{"compound": "hydroxyl-covered anatase TiO₂(001) with a terminal OH density of 4.7 × 10¹⁴ cm⁻²", "system": "surface Ti atom (bonded to 6 O; 1.4 Å below the adsorbate-free surface's top heavy atom) beside reacted XeF2 (split into Xe (with no bond to the surface) and 2 × F (on Ti)), surface coverage 0.78 nm⁻²", "method": "r²SCAN ΔSCF on r²SCAN+rVV10 geometries", "remark": "its lab check passed, but had no case like this; the real surface's full reconstruction is left out; its calibration, in a metal, may not carry over; other products may be lower; less sure for a transition metal in a compound", "Ti 2p3/2 BE (vs. E_vac of the adsorbate-free surface, one-point calibration to experiment) [eV]": 463.24}
{"compound": "bare TiN(100)", "system": "surface Ti atom (bonded to H and 5 N; 0.1 Å above the adsorbate-free surface's top heavy atom) beside the adsorbed product of the step MeOH → OMe* + H* (MeOH dissociates at a bond to H), coverage 0.86 per nm²", "method": "r²SCAN ΔSCF on r²SCAN+rVV10 geometries", "remark": "its lab check passed, but had no case like this; the program warned about the relaxation's electronic state; its calibration, in a metal, may not carry over; the product may have lower forms", "Ti 2p3/2 core-level binding energy relative to E_F (calibrated against one experimental peak) [eV]": 455.04}